{"compound": "monoclinic ZrO₂", "system": "N dopant on an O site, 3-coordinate O site, mean O–Zr bond length 2.09 Å, spin-only moments 0 μB (charge +1) and 1 μB (charge 0)", "method": "DD-r2SCAN", "remark": "one charge is never the lowest (negative U); a lower electronic state was found; one vibration describes it poorly; from an extrapolated curve; such barriers missed their lab check, and real ones can be far lower", "classical capture barrier from the configuration-coordinate curves (electron capture at charge +1) [eV]": 0.01, "Marcus capture barrier (electron capture at charge +1) [eV]": 0.03}
{"compound": "GaAs", "system": "Ga antisite on the As site, overall spin moment 0 μB when the defect charge is 0, 1 μB when it is -1", "method": "HSE06 hybrid DFT", "remark": "the spin is unsure; from an extrapolated curve; such barriers missed their lab check, and real ones can be far lower", "classical capture barrier from the configuration-coordinate curves (electron capture at charge 0) [eV]": 0.07}